Crystal; Symmetry; Case; measured; Theory; Remark; Result
Al4As2O9; Pbam, No. 55; neutral vacant Al site; -; r²SCAN; -; vacancy-induced Δμ_tot 1 μB
ordered AuGaTe1.5Se0.5(11-1) slab; C2, No. 5; -; -; r²SCAN+rVV10; -; surface formation energy 0.31 J m-2
2H-NbS2; P63/mmc; -; NbS2 (phase not stated): bulk modulus = 57 GPa; r²SCAN+rVV10; -; B_0 51 GPa
Mg2ZnSeS2; Cmc21; -; -; HSE; -; calculated band gap E_g 3.88 eV
Ba4Bi2O; I4/mmm, No. 139; -; -; r²SCAN+rVV10; -; average volume per atom 36.9 A^3/atom
Mg2Ag6Ga3(1-11) slab; P-1, No. 2; -; -; r²SCAN; -; surface formation energy 0.89 J m-2
CaAl5; P6/mmm, No. 191; -; -; r²SCAN with the RPA's correction; -; mean energy of a vacancy set including the random-phase approximation correction 0.49 eV
Sr2Sc2Ge2O(001) slab; I4/mmm, No. 139; -; -; r²SCAN; -; surface formation energy 0.39 J m-2
K2Zn3Te4; Ibam, No. 72; -; -; r²SCAN+rVV10; -; magnetic moment per atom 0.00 μB/atom
MoSi2-type Hf2Cu(110) slab; I4/mmm, No. 139; -; -; r²SCAN; -; vacuum work function 3.98 eV
BaCdSbF; P4/nmm, No. 129; -; -; r²SCAN+rVV10; -; "mass density 6.36 g/cm^3; energy above the lowest-energy combination of other phases -37 meV atom⁻¹; cohesive energy (E_coh) 3.86 eV atom⁻¹"
ScNi3Ga2; P63/mmc, No. 194; -; -; r²SCAN; -; B_0 147 GPa
WAl15C8; P3m1, No. 156; -; -; r²SCAN; -; average volume per atom 13.1 A^3/atom
ordered In0.5Ga0.5Br2; P2/c, No. 13; -; -; derived from a search for surface states (r²SCAN+rVV10); may differ on a face or cut of like energy; semi-local surface gap normalised to the bulk value, E_g,surf/E_g,bulk 100 %
K2PtTe2; Immm, No. 71; -; -; an optimally tuned hybrid with spin-orbit coupling; -; calculated band gap E_g 1.85 eV
LiMnFeO4; Imma, No. 74; -; -; r²SCAN+U; -; magnetic moment per atom 0.29 μB/atom
Ag2ZnIn2S5; Cm, No. 8; interstitial C atom; -; the study of a defect (r²SCAN, against HSE06's band edges); -; "mid-gap defect formation energy in the most favourable chemical-potential limit 3.85 eV; energy to form the interstitial from its elemental reservoir at a mid-gap Fermi level 3.85 eV"
La2Pd4Al3; Cmce, No. 64; -; -; GGA-PBEsol; -; heat of formation -0.84 eV atom⁻¹
FeCo5Ga2; I4/mmm, No. 139; -; -; r²SCAN+rVV10; 69% if the elements aren't told apart; largest {hkl} Wulff area fraction 37 %
SmPt3Cu2; P6/mmm, No. 191; -; -; r²SCAN; 4f moments left out; magnetic moment per atom 0.00 μB/atom
Sm2Ta2O7Cl2; C2/m, No. 12; -; -; r²SCAN; -; heat of formation -3.29 eV atom⁻¹
Y2Cu3; Cmce; -; -; r²SCAN; -; heat of formation -0.19 eV atom⁻¹
Pt5Ge2; P63cm, No. 185; -; -; r²SCAN; -; average volume per atom 16.5 A^3/atom
Ba5Ga4Se10; C2, No. 5; -; -; r²SCAN; -; magnetic moment per atom 0.00 μB/atom
tetragonal dimolybdenum nitride(101) slab; -; -; Mo2N (phase not stated): work function = 5.33 eV; r²SCAN; -; vacuum work function 3.87 eV
Ag2BeGeSe4; I-4, No. 82; pair: Be Ge; -; a learned potential, in random cells that it relaxed and DFT didn't; -; MLFF-predicted energy of ordering for MLFF-relaxed structures not relaxed in DFT 52 meV atom⁻¹
cubic pyrochlore cadmium niobate; -; -; -; r²SCAN+rVV10; -; heat of formation -2.39 eV atom⁻¹
Zn3Ti2O7; Cmc21; -; -; r²SCAN; -; average volume per atom 10.2 A^3/atom
Ba7ZnW8O32; P1; no spin; -; B3LYP; -; calculated band gap E_g 5.89 eV
titanium monoarsenide; P63/mmc, No. 194; interstitial B atom; -; r²SCAN; -; "binding energy of a single interstitial B atom -2.12 eV; effective volume of one added boron atom 0.8 Å³; change in total cell magnetisation on addition of one boron atom 0.00 μB"
Nb5Se2; I4/mmm; -; -; vdW-DF3-opt2; -; heat of formation -0.45 eV atom⁻¹
X2-Y2SiO5; C2/c; -; -; a fit to the RPA's screening (on r²SCAN's bands); -; range-separation parameter μ 1.41 Å⁻¹